PET-OMat-S (machine-learned potential) run on rhombohedral Sc₂InAlN₄ (R-3m) finished: softest optical mode frequency at q = 0 (negative if unstable) = 109.4 cm-1
r²SCAN+rVV10 run on graphite (C) (P63/mmc), sheet, 3 layers finished: softest optical mode frequency at q = 0 (negative if unstable) = 23.12 cm-1
PET-MAD-S 1.6 (machine-learned potential) run on orthorhombic Ta₂Mo (Fmmm) finished: softest optical mode frequency at q = 0 (negative if unstable) = 79.96 cm-1
PET-OMat-S+D3(BJ) (machine-learned potential) run on monoclinic Sb₄S₃SeTe₂ (Pm) finished: softest optical mode frequency at q = 0 (negative if unstable) = 33.65 cm-1
PET-OMAD-S (machine-learned potential) run on orthorhombic WMoN₂ (Pmm2) finished: softest optical mode frequency at q = 0 (negative if unstable) = 84.61 cm-1
PET-OMat-S (machine-learned potential) run on rhombohedral In₃Ga₂AsSb₄ (R3m) finished: softest optical mode frequency at q = 0 (negative if unstable) = 25.75 cm-1
PBE run on rhombohedral NaBiF₄ (sodium bismuth fluoride) (R-3m) finished: softest optical mode frequency at q = 0 (negative if unstable) = 77.08 cm-1, one-third of the trace of the high-frequency dielectric tensor = 2.703
PET-MAD-S 1.6 (machine-learned potential) run on hexagonal Tl₃Br₂I (P-6m2) finished: softest optical mode frequency at q = 0 (negative if unstable) = 27.11 cm-1
PBE run on tetragonal HgTeWO₆ (P-42₁m) finished: softest optical mode frequency at q = 0 (negative if unstable) = 34.94 cm-1, one-third of the trace of the high-frequency dielectric tensor = 4.997
MACE-MPA-0 (machine-learned potential) run on TaNbAsP (Imm2) finished: softest optical mode frequency at q = 0 (negative if unstable) = 122.1 cm-1
PBEsol run on Tl2BiSbSe4 (C2/m) finished: softest optical mode frequency at q = 0 (negative if unstable) = 39.36 cm-1
MACE-MPA-0+D3(BJ) (machine-learned potential) run on monoclinic SnPtS₄ (P2/m) finished: softest optical mode frequency at q = 0 (negative if unstable) = 97.07 cm-1
PBEsol run on trigonal PbGeCSi (P3m1) finished: softest optical mode frequency at q = 0 (negative if unstable) = 62.15 cm-1
PET-OMat-S (machine-learned potential) run on tetragonal MnNiZn₂ (P4/mmm) finished: softest optical mode frequency at q = 0 (negative if unstable) = 144.9 cm-1
PET-OMat-S (machine-learned potential) run on orthorhombic AuCuSn₂ (Pnnm) finished: softest optical mode frequency at q = 0 (negative if unstable) = 50.66 cm-1
PET-MAD-S 1.6 (machine-learned potential) run on NbVP2 (Imm2) finished: softest optical mode frequency at q = 0 (negative if unstable) = 195.5 cm-1
PBEsol run on hexagonal Ta₅NbN₆ (P-62m) finished: softest optical mode frequency at q = 0 (negative if unstable) = 149.4 cm-1
PET-OMat-S (machine-learned potential) run on tetragonal FeCoNiAl (P4mm) finished: softest optical mode frequency at q = 0 (negative if unstable) = 182.6 cm-1
PET-OMat-S (machine-learned potential) run on Ta2Ga3 (P4/m) finished: softest optical mode frequency at q = 0 (negative if unstable) = 91.07 cm-1
PBE run on orthorhombic PdNiGeSi (Pmn2₁) finished: softest optical mode frequency at q = 0 (negative if unstable) = 93.70 cm-1
PBE run on InAlO3 (R3c) finished: softest optical mode frequency at q = 0 (negative if unstable) = 141.5 cm-1, one-third of the trace of the high-frequency dielectric tensor = 4.200
MACE-MPA-0 (machine-learned potential) run on cubic VNiSi (F-43m) finished: softest optical mode frequency at q = 0 (negative if unstable) = 195.2 cm-1
PET-OMAD-S (machine-learned potential) run on trigonal ZrNbCN (P3m1) finished: softest optical mode frequency at q = 0 (negative if unstable) = 177.3 cm-1
PET-OMAD-S (machine-learned potential) run on orthorhombic HfZrN (Pmn2₁) finished: softest optical mode frequency at q = 0 (negative if unstable) = 42.37 cm-1
MACE-MPA-0 (machine-learned potential) run on trigonal Nb₃W₂Mo (P3m1) finished: softest optical mode frequency at q = 0 (negative if unstable) = 136.0 cm-1
MACE-MPA-0 (machine-learned potential) run on WCr2Si6 (C222) finished: softest optical mode frequency at q = 0 (negative if unstable) = 158.0 cm-1
SevenNet-l3i5 (machine-learned potential) run on orthorhombic CoNiB₂ (Amm2) finished: softest optical mode frequency at q = 0 (negative if unstable) = 176.3 cm-1
PBEsol run on orthorhombic TiNb₂N₃ (Cmcm) finished: softest optical mode frequency at q = 0 (negative if unstable) = 177.4 cm-1
PET-OMat-S+D3(BJ) (machine-learned potential) run on monoclinic Sn₂SSe₃ (Cm) finished: softest optical mode frequency at q = 0 (negative if unstable) = 65.76 cm-1
PBEsol run on rhombohedral MgAg (R-3m) finished: softest optical mode frequency at q = 0 (negative if unstable) = 121.4 cm-1
SevenNet-l3i5 (machine-learned potential) run on monoclinic TiW₆ (C2/m) finished: softest optical mode frequency at q = 0 (negative if unstable) = 69.26 cm-1
MACE-MPA-0 (machine-learned potential) run on trigonal Mg₂CdZnO₄ (P3m1) finished: softest optical mode frequency at q = 0 (negative if unstable) = 53.53 cm-1